{"formula": "C8Si7Ta", "sg": "R3m", "xc": "r²SCAN", "D_calc [g/cm^3]": 4.535, "average nearest-neighbor distance ⟨dNN⟩ [Å]": 1.903, "cell parameter a [Å]": 3.115, "lattice parameter c [Å]": 61.91, "⟨d⟩ from the Ta site to its 4 NNs [Å]": 2.060}
{"formula": "ordered Nb0.5Ta0.5", "sg": "R-3m", "xc": "PBEsol", "D_calc [g/cm^3]": 12.64, "average nearest-neighbor distance ⟨dNN⟩ [Å]": 2.816, "cell parameter a [Å]": 3.087, "lattice parameter c [Å]": 13.09, "⟨d⟩ from the Ta site to its 6 NNs [Å]": 2.816}